Ir_Al in aluminum antimonide was studied in r²SCAN+rVV10, where its nearest-neighbour distance dNN of Ir (neighbour: Sb), charge -1 equals 2.56 Å and its off-centre displacement of the Ir atom at charge -1 equals 0.21 Å.